harmonic transition-state theory on RPBE//rev-vdW-DF2 predicts that AlCl* → Al* + Cl* on Mo(321) has a log10(k_f/s⁻¹) at 200 °C of 11.6, a log10(k_f/s⁻¹) at 300 °C of 11.8, a log10(k_f/s⁻¹) at 400 °C of 11.9, a log₁₀(k_−1/s⁻¹), reverse step, per site with θ = 1 for each reacting adsorbate, T = 300 °C of 7.3 and a log₁₀ of the surface reaction probability per collision from the gas phase at 300 °C of 0.0. harmonic transition-state theory on rev-vdW-DF2 predicts that the reaction CH2CHCCH* → CH2CHCC* + H* on Ru(10-15) (remark: this method missed its lab check on barriers) has a log10(k_f/s⁻¹) at 200 °C of 11.6, a log10(k_f/s⁻¹) at 300 °C of 11.9, a log10(k_f/s⁻¹) at 400 °C of 12.1, a log₁₀(k_−1/s⁻¹), reverse step, per site with θ = 1 for each reacting adsorbate, T = 300 °C of 7.0 and a log₁₀ of the surface reaction probability per collision from the gas phase at 300 °C of 0.0.